We ran HSE06+D3(BJ) on Ba2BiSb3O8 (Cm, No. 8) (remark: doubtful: it includes the strain energy of another functional's geometry) and found that its enthalpy of mixing ΔH_mix from the C2/m end members BaBi2O4 and BaSb2O4 is -1.050 meV per atom.